Simulation summary

PET-OMAD-S (machine-learned potential) gives CdSrRb2As2 in P-4m2, no. 115 (remark: without LO-TO splitting) a maximum zone-center phonon frequency (no LO-TO splitting) of 192 cm^-1.